Calculated properties

formula	system	functional	remark	vacuum level at the polarization's positive face minus that at its negative face [eV]
isolated slab with 2 metal-atom layers built from bulk ferroelectric Pca21 HfO2 in the (001) orientation	polar axis ∥ c, H2O coverage of 2 per 26 Å² cell on each face, face signs from as-cut P	LDA on r2SCAN+rVV10 geometries	not checked against measurements; the film left that phase as it relaxed, and what it became depends on the search; sensitive to the arrangement of H	0.00
isolated slab with 6 metal-atom layers built from bulk ferroelectric Pca21 ZrO2 in the (101) orientation	polar c axis, 37 Å² surface cell with 3 H2O adsorbed per face and 1 H⁺ moved from the P+ face to the P− face	LDA on r2SCAN+rVV10 geometries	not checked against measurements; sensitive to the arrangement of H	1.11